DFT results

With r²SCAN+D4, we obtain for CdSe (space group P42/mnm) (remark: doubtful) a mean clamped-ion dielectric constant of 6.061 and a polarization-averaged long-wavelength refractive index of 2.462. Experiment gives CdSe (wurtzite, P63mc) an electronic permittivity of 6.1 (directional average) and a refractive index of 2.57 (single crystal).
Calculations on trigonal AgAlS2 (space group No. 156) (biaxial ε∥ = -0.75%, (11-20) plane) with HLE16 yield a calculated smallest valence-to-conduction band gap at the same k-point of 3.086 eV. In the lab, unstrained AgAlS2 (chalcopyrite, I-42d) shows a band gap of 3.13 eV.
With HISS+SOC, we obtain for rhombohedral BiI6InRb2 (space group No. 146) (pressurized to 1 GPa) (remark: doubtful: this method may have relaxed the cell to another structure than the given one) a calculated smallest valence-to-conduction band gap at the same k-point of 0.974 eV.
Calculations on tetragonal Cu2LaLuO2Se2 (space group No. 99) with PBEsol yield a calculated smallest valence-to-conduction band gap at the same k-point of 1.060 eV.
Calculations on orthorhombic AlC4HfZr2 (space group No. 47) with HSE06 yield a density of states N(E) averaged over approximately EF ± 0.2 eV of 0.339 states/eV per atom.
With r2SCAN, we obtain for Z phase (CrNTa) (biaxial ε∥ = +0.75%, (001) plane) a density of states N(E) averaged over approximately EF ± 0.2 eV of 0.356 states/eV per atom, an energy relative to the unstrained structure of 3.134 meV atom⁻¹ and an average in-plane stress (tensile positive) of 5.857 GPa.
With MACE-MPA-0 (machine-learned potential), we obtain for Ni2AgZn (space group P4/mmm) (remark: doubtful: it relaxed to a cell whose proportions differ from the given one's by over 8%) a lowest q = 0 optical phonon frequency ν_opt (minus sign if imaginary) of 105.5 cm-1.
Calculations on rock salt BaO (space group No. 225) with PET-OMAD-S (machine-learned potential) yield an average volume per atom of 21 Å³ per atom.
Calculations on Ta2CB (space group P-3m1) with r2SCAN yield a density of states N(E) averaged over approximately EF ± 0.2 eV of 0.440 states/eV per atom.
Calculations on Hf2TiGeC4 (space group P3m1) with PBEsol yield a lowest q = 0 optical phonon frequency ν_opt (minus sign if imaginary) of 55.36 cm-1.
Calculations on orthorhombic AsTa (space group No. 71) (cell parameters taken from TaSi) with PBEsol yield a density of states N(E) averaged over approximately EF ± 0.2 eV of 0.601 states/eV per atom, a ⟨vF⟩ of 5.030 10⁵ m/s, a Drude plasma energy ħω_p averaged over directions of 5.342 eV and a (ρλ)_avg over directions of 9.765 10⁻¹⁶ Ω m².
Calculations on Ba2SH2 (space group I4/mmm) with N12 yield an effective mass of electrons of 0.54 m0.
Calculations on ScTaN2O (space group Ima2) with optB86b-vdW (remark: doubtful: it includes the strain energy of another functional's geometry) yield a heat of formation of -2.0 eV atom⁻¹.
Calculations on orthorhombic GaHI (space group No. 71) with PBEsol yield a static dielectric constant ε0 of 18.
With SevenNet-0 (machine-learned potential), we obtain for RbNa2As (space group R-3m) (remark: doubtful: it relaxed to a cell whose proportions differ from the given one's by over 8%) a Hill shear modulus of 8.98 GPa, a Young's modulus E in the Hill approximation of 22.36 GPa, a c11 of 43.58 GPa, a c12 of 11.44 GPa, a c13 of 3.24 GPa and a c33 of 20.31 GPa.
Calculations on rhombohedral Bi2CaCu4 (space group No. 166) with r²SCAN+SOC yield a heat of formation of -0.1 eV atom⁻¹.